Computed values

Crystal, Case, Theory, Remark, Ge···Ge separation between the attacked centre and the departing atom [Å], Ge–H distance (attacked atom to the molecule's attacking atom) [Å], H···H distance (attacking atom of the molecule to transferred atom) [Å], Distance between the leaving-group germanium and the transferring hydrogen [Å]
amorphous GeSe, "reaction Ge-Ge + H2 → Ge-H + H-Ge of one molecule with one Ge-Ge bond, at one 2.5 Å bond picked for a low product, with the attacked Ge bonded to 3 Se and 1 Ge, and the leaving Ge to 4 Ge at angles of 82°, 107° and 112° to the bond, in the product", r2SCAN+rVV10, a learned potential made the glass, 3.57, 1.54, 4.49, 1.55